First-principles data

| formula | space group | system | theory | N Bader charge averaged over 4 atoms located 1.9 Å from the center of the defect [e] | Si Bader charge averaged over 2 atoms located 2.9 Å from the center of the defect [e] | Si Bader charge averaged over 2 atoms located 3.0 Å from the center of the defect [e] | Si Bader charge averaged over 4 atoms located 3.1 Å from the center of the defect [e] | net atomic charge from Bader analysis for one N atom 3.1 Å from the center of the defect [e] | net atomic charge from Bader analysis for one N atom 3.3 Å from the center of the defect [e] |
|---|---|---|---|---|---|---|---|---|---|
| beta-Si3N4 | P63/m | Ga on Si's site, charge -1 | DFT-r2SCAN | -2.16 | 3.11 | 3.11 | 3.11 | -2.33 | -2.33 |